First-principles data

We ran EAM (force field) on FePtNi2 (Cmmm) and found that its wavenumber of the lowest-lying optical phonon at the Brillouin zone centre (negative if imaginary) is 76.25 cm-1.

We ran MACE-MPA-0 (machine-learned potential) on Zn3SSe2 (I-4m2) and found that its wavenumber of the lowest-lying optical phonon at the Brillouin zone centre (negative if imaginary) is 64.99 cm-1.

When a two-dimensional structure of AlBSb2 is calculated with LDA, the wavenumber of the lowest-lying optical phonon at the Brillouin zone centre (negative if imaginary) is -113.1 cm-1.

When GaN (Fmm2) is calculated with rev-vdW-DF2 (remark: doubtful), the wavenumber of the lowest-lying optical phonon at the Brillouin zone centre (negative if imaginary) is 27.57 cm-1.